r²SCAN predicts that Ti4TaB6 (space group Amm2, No. 38) has a theoretical density of 6.52 g/cc, an E_compound − E_competing phases of 0 meV per atom, an atomization energy per atom of 6.77 eV/atom and a DOS at the Fermi level of 0.33 per eV per atom. PBEsol gives Fe2Co3Al (space group P-3m1, No. 164) a theoretical density of 7.85 g/cc, an E_compound − E_competing phases of 8 meV per atom and a DOS at the Fermi level of 0.40 per eV per atom.